Simulation summary

Task: estimate the binary-encounter-Bethe (BEB) theory on G0W0 levels//ωB97X-D3(BJ) result for gaseous OsS3 (name: osmium trisulfide) (remark: not checked against measurements).
Answer: total electron-impact ionization cross section at 70 eV 16.9 Å², total electron-impact ionization cross section at 100 eV 15.9 Å², total electron-impact ionization cross section at 200 eV 12.1 Å², total electron-impact ionization cross section at 500 eV 6.87 Å² and total electron-impact ionization cross section at 1000 eV 4.10 Å²

Q: What does rev-vdW-DF2 give for the band of the bend of OH bonded to two Hf (the highest in wavenumber of 3 such; 3 modes per cell) at the reacting site before the step O-H* + MoO2Cl2 → O-MoO2Cl* + HCl on HfO2(001) (monoclinic, hydroxylated, 7.6 bridging OH/nm²) (simulation cell of 1.1 nm²) (remark: such values missed their lab check in r2SCAN+rVV10)?
A: The intensity-weighted mean harmonic frequency is 1105 cm-1.

Q: What does ωB97X-D3(BJ) give for gaseous Mo(NH3)⁻ (sextet, in loosely held pieces, anion of: amminemolybdenum)?
A: The Mo–N interatomic distance is 3.728 Å.

Q: What does r²SCAN+rVV10 give for the etch step (*O)4Si + HCl(g) → (*O)3SiCl + *OH (HCl breaking the Si-O back bond) on bare α-quartz SiO2(0001) closed by siloxane bridges (in-plane cell area of 1.44 nm²)?
A: The change Δp in the outward component of the cell's electric dipole moment from the starting surface to the final state with products adsorbed is -0.03 e Å.

Q: What does r²SCAN+rVV10 give for a C atom (bonded to 2 H, N and C; one of 8 alike) of intact adsorbed Hf(NEt2)4 on bare Ru(0001) (coverage 0.63 per nm²)?
A: The bonded C–H distance is 1.10 Å, the bonded C–N distance is 1.49 Å, the C–C bond length is 1.52 Å and the perpendicular height above the outermost heavy atom of the adsorbate-free substrate is 2.9 Å.

Task: estimate the ωB97M-V with measured sublimation enthalpies result for the reaction 7/5 WO2Cl2(g) + 4/5 SiH(CH3)3(g) → W(s) + 2/5 WOCl3(g) + 4/5 SiCl2(g) + 12/5 CO(g) + 4 H2(g) (remark: this method missed its lab check).
Answer: enthalpy of reaction at 298 K 4.71 eV

Q: What does optB88-vdW on rev-vdW-DF2 geometries give for an ordered monolayer of the phosphonic acid C6H7O3P (R-PO(OH)2 → RPO3* + H2, R = phenyl) on bare Al(111) surface (coverage 4.84 molecules nm⁻², 2 per surface cell) (remark: not checked against measurements; noisy by about 0.05 eV)?
A: The bare-substrate work function is 4.23 eV.

Q: What does r2SCAN give for niobium at a substitutional site (Nb_{Ge}) in diamond-cubic germanium (charge-state-specific ground-state geometry)?
A: The algebraically smallest eigenvalue of P_ij, the elastic dipole tensor, in the 0 charge state (positive if the crystal expands) is 3.7 eV, the second-largest principal component of the elastic dipole tensor for charge state 0 (positive if the defect expands the lattice) is 3.7 eV and the P_1 in the 0 charge state (elastic dipole principal values ordered P_1 ≥ P_2 ≥ P_3, positive for dilatation of the crystal) is 5.9 eV.

Task: estimate the RPBE//rev-vdW-DF2 result for the reaction Rh(acac)(cod)* + O* → Rh(CH3C(O)CHC(CH2)O)(cod)* + OH* on Rh(211) (acac: acetylacetonate, cod: 1,5-cyclooctadiene) (remark: this method puts whole depositions too far uphill).
Answer: ΔE_rxn (species adsorbed separately) -0.46 eV

Task: estimate the ωB97M-V//r²SCAN+rVV10 result for the reaction O-H* + Ga2Cl6 → O-Ga2Cl5* + HCl (first ligand exchange) on hydroxylated α-Al2O3(0001) with 15.3 bridging OH/nm² (surface supercell of 1.37 nm²) (remark: not checked against measurements; other bonds change too).
Answer: energy change on going from the separated reactants to the separated products -1.11 eV, energy of reaction from isolated reactants to adsorbed products, before any product desorbs -1.70 eV and E_des of the gaseous product 0.59 eV

Task: estimate the r2SCAN result for Cl bound to the N vacancy in hexagonal vanadium(III) nitride (VN) in No. 187 (Cl with 6 V and 8 N neighbors) (remark: not checked against measurements; the lowest interstitial has a host atom off its site, which may take a high barrier to reach; in the undisturbed crystal it would dissolve less, bind to vacancies much more strongly and perhaps move faster; the small cell strains the interstitial, raising its energy).
Answer: E_b of interstitial Cl to the vacancy (no ZPE, E_b > 0 for attraction) 8.23 eV and binding energy E_b between the vacancy and the Cl interstitial (zero-point vibrations included, positive if binding is favourable) 8.23 eV

Q: What does r²SCAN with semicore states give for an In atom (bonded to 6 O at 2.11 to 2.32 Å) in a-In–Ga–Zn–O with cation ratio In:Ga:Zn = 1:3:6 (defect-free, melt-quenched sample 6) (remark: such values missed their lab check, which had only other elements; a learned potential made the glass; the sign means little, as η is near 1)?
A: The ¹¹⁵In NQCC (C_Q) is -171 MHz.

Q: What does LAK on r²SCAN geometries give for an In atom (neighbours O at 2.09, 2.12, 2.17, 2.24 and 2.25 Å; nearest metal Ga at 2.97 Å; 6.62 Å from the defect) at an O vacancy holding one H (charge 0; as H on metal; the missing O was bonded to 2 In and 2 Zn; nearest metals Zn at 1.9 Å, In at 2.3 Å, In at 2.3 Å, Zn at 2.5 Å and Zn at 3.1 Å) in amorphous In-Ga-Zn oxide (In:Ga:Zn = 3:1:1) (remark: not checked against measurements; a learned potential made the glass; it may ionize in a larger cell; the isotropic part lacks core polarization; this form is never the stable one in HSE06)?
A: The isotropic ¹¹⁵In HFCC is 85.0 MHz, the ¹¹⁵In HFCC (smallest-magnitude principal component) is 84.0 MHz, the A_mid(¹¹⁵In) (hyperfine principal value of intermediate magnitude) is 84.0 MHz and the principal hyperfine parameter A_ii of ¹¹⁵In (largest in magnitude) is 87.0 MHz.

Task: estimate the r2SCAN result for F on N's site in a stack of amorphous HfO2 between TiN(001) electrodes (in the electrode's outer plane at interface 1, at a site bonded to 5 Ti, 8.6×10¹³ per cm²) (remark: one site in one model).
Answer: length of the shortest bond formed by the F atom, with Ti 2.230 Å and Bader partial charge of F -0.87 e

Task: estimate the detailed balance with unit sticking on r²SCAN+rVV10//rev-vdW-DF2 result for Al(dmap)Cl2 adsorbed on Al-terminated Ni2Al3(10-11) (dmap: 1-dimethylamino-2-propoxide) (remark: the same calculation in rev-vdW-DF2 missed its lab check on binding energies).
Answer: log10 of the rate constant for desorption in s⁻¹ at 200 °C -4.6, log10 of the rate constant for desorption in s⁻¹ at 300 °C -0.7 and log10 of the rate constant for desorption in s⁻¹ at 400 °C 2.0

Task: estimate the ωB97M-V//r²SCAN+rVV10 result for the reaction Br* + H* → HBr(g) (recombinative desorption) at two bonded surface atoms (C-Br and C-H) on diamond (110) (H-terminated apart from the reacting site) (surface supercell of 1.07 nm²) (remark: r2SCAN+rVV10 missed its lab check on barriers; a higher saddle may lie on the way; a lower path may exist; the products lie above the transition state; the saddle covers only part of the step; the saddle may be that of another motion; the surface rearranged as it relaxed).
Answer: activation energy barrier (E_a) 2.26 eV and overall kinetic barrier for reaction and desorption (largest cumulative climb between any state and a later one) 2.71 eV